Computed values

When a 2D sheet of H4CdZnO4 (P2/m) (1 monolayer) is calculated with rev-vdW-DF2, the electron affinity χ is 2.28 eV.

When a Pd substitutional on Li (3-fold site) in WHfLi2O6 (R3) (on 1 of 8 sublattice sites) is calculated with GGA-PBE, the lattice parameter a is 5.274 Å, the cell parameter along the c axis is 13.94 Å, the avg. dopant–NN distance (3 neighbors) is 2.235 Å and the change in cell volume per atom is 2.323 %.

When a neutral As vacancy (next to 4 Al) in Al3In2As5 (Cm) (periodic cell with 30 atoms) is calculated with GGA-PBE (remark: doubtful: the moment doesn't fit the electron count, so bands are partly filled on this k-mesh), the total spin moment ms of the cell is 0.547 μ_B and the highest spin magnetic moment among all atomic sites is 0.062 μ_B.

When GaInO3 (R-3) is calculated with GGA-PBEsol, the heat of formation is -1.78 eV/atom.